Calculated properties

SnHgS (space group P3m1, #156), n-type conduction by HSE06 + spin-orbit coupling => maximum S²σ/τ at 600 K for abs(S) ≥ 100 μV/K 35 ×10¹⁰ W/(m K² s)
Cd2SeS (space group I-42d) by r2SCAN+rVV10 => average volume per atom 26.6 Å³/atom
BaNiCr2O8 (space group R-3), at 300 K by r2SCAN+U => cubic anharmonicity of the forces at classical thermal amplitudes as a percentage of the harmonic term 14, % of heat-carrying phonon scattering from 4ph processes 9, coherences' conductivity κ_C as a percentage of total lattice thermal conductivity 9
Li2TaNbO6 (space group P4mm), holes by r2SCAN + spin-orbit coupling => thermopower at 900 K for a doping level of 1e+18 cm⁻³ 819 μV K⁻¹, thermopower at 900 K for a doping level of 1e+19 cm⁻³ 621 μV K⁻¹, thermopower at 900 K for a doping level of 1e+20 cm⁻³ 423 μV K⁻¹, thermopower at 900 K for a doping level of 1e+21 cm⁻³ 225 μV K⁻¹
As2Se2S (space group C2/m, #12) by HSE06 + spin-orbit coupling => Seebeck coefficient S of the undoped material at 600 K -510 μV K⁻¹, Seebeck coefficient S of the undoped material at 900 K -379 μV K⁻¹
AlMnZnS4 (space group Imma, #74), at 300 K by r2SCAN meta-GGA (remark: metallic, and in good metals electrons carry most of the heat; the lattice part leaves out scattering by electrons, so may be too high) => a-axis κ_ph within one 100 nm crystallite 4.0 W/(m·K), lattice thermal conductivity κ_L of an individual 100 nm crystallite along the b axis 4.4 W/(m·K), lattice contribution to the thermal conductivity along c within one grain of size 100 nm 4.4 W/(m·K)
V3O10As (space group P-4m2, #115) by HSE06 hybrid DFT => high-frequency relative permittivity 4.45, optical refractive index 2.11, birefringence 0.486, reflectivity below the band gap 0.127, clamped-ion polarisability 22.0 Å³ per formula unit
Nb3TeCl7 (space group P-3m1) by HSE06 + spin-orbit coupling (remark: The electrons are so heavy that they may hop rather than move in bands, which the calculation assumes) => σ/τ (undoped, 900 K) 0.00046 ×10¹⁸ per Ω m s
beta-Li3PO4 by r2SCAN meta-GGA => mean force-constant self-term for Li 81 N/m, mean force-constant self-term for P 1033 N/m, mean force-constant self-term for O 337 N/m
Al2Mn3Si3 (space group P-1, #2) by r2SCAN meta-GGA => one-dimensional r.m.s. amplitude of vibration of manganese atoms at 298 K 0.064 Å, one-dimensional r.m.s. amplitude of vibration of aluminum atoms at 298 K 0.090 Å, one-dimensional r.m.s. amplitude of vibration of silicon atoms at 298 K 0.075 Å
HgAg2GeTe2Se2 (space group Fmm2, #42), n-type conduction by r2SCAN + spin-orbit coupling (remark: The undoped crystal's own electrons and holes change the coefficient by 10 μV/K or more up to 10¹⁹ per cm³ at 300 K, up to 10¹⁹ at 600 K and up to 10²⁰ at 900 K, and the second set's often at heavier doping and lower temperature too. Those values hang on the overlap, and on giving electrons and holes the same relaxation time. r2SCAN can close a real gap. HSE06 gives these bands a gap of 0.20 eV) => maximum S²σ/τ at 300 K for abs(S) ≥ 100 μV/K 2.8 ×10¹⁰ W/(m K² s), maximum S²σ/τ at 600 K for abs(S) ≥ 100 μV/K 9.2 ×10¹⁰ W/(m K² s), maximum S²σ/τ at 900 K for abs(S) ≥ 100 μV/K 22 ×10¹⁰ W/(m K² s)
ZnMg2Sb2 (space group P3m1, #156) by r2SCAN meta-GGA => average electronic dielectric constant 14.53
Ag3K3As2 (space group R-3m, #166) by r2SCAN and r2SCAN+rVV10 => high-frequency relative permittivity 7.48, ionic contribution to the dielectric constant 4.33, optical refractive index 2.73, birefringence 0.388, reflectivity below the band gap 0.216, clamped-ion polarisability 35.1 Å³ per formula unit
K3NpO4(OH)2·2H2O (space group P21/c, #14) by r2SCAN meta-GGA => mean force-constant self-term for K 42 N/m, mean force-constant self-term for Np 895 N/m, mean force-constant self-term for O 299 N/m, mean force-constant self-term for H 245 N/m
SnZn2SiN4 (space group Pmn21, #31) by r2SCAN meta-GGA (remark: signs depend on the cell's orientation) => second-order NLO tensor element d33 4.36 pm/V, second-order NLO tensor element d31 -0.26 pm/V, second-order NLO tensor element d32 -0.09 pm/V
CuLaBaTeS2 (space group Cmcm, #63), p-type transport by r2SCAN + spin-orbit coupling (remark: The undoped crystal's own electrons and holes change the coefficient by 10 μV/K or more up to 10¹⁸ per cm³ at 900 K, and the second set's often at heavier doping and lower temperature too. Those values hang on the gap, and on giving electrons and holes the same relaxation time. r2SCAN usually makes a gap too narrow. HSE06 gives these bands a gap of 1.60 eV) => maximum power factor per unit relaxation time (PF/τ) at 300 K 8.7 ×10¹⁰ W/(m K² s), maximum power factor per unit relaxation time (PF/τ) at 600 K 16 ×10¹⁰ W/(m K² s), maximum power factor per unit relaxation time (PF/τ) at 900 K 22 ×10¹⁰ W/(m K² s)